1. strontium selenite [P21/m]: PBEsol Se–neighbour distance averaged over the 3 closest atoms 1.713 Å
2. SnGe3S2Se2 [Pm]: rev-vdW-DF2 Se–neighbour distance averaged over the 3 closest atoms 2.639 Å
3. SnGeSe2 [Cm]: PBE Se–neighbour distance averaged over the 3 closest atoms 2.792 Å
4. ZrWSn2Se8 [C2/m]: r2SCAN Se–neighbour distance averaged over the 3 closest atoms 2.692 Å
5. AlVSe2S2 [P2/m], 2 + 2 superlattice: PBE+D3(BJ) Se–neighbour distance averaged over the 3 closest atoms 2.533 Å, S–neighbour distance averaged over the 3 closest atoms 2.336 Å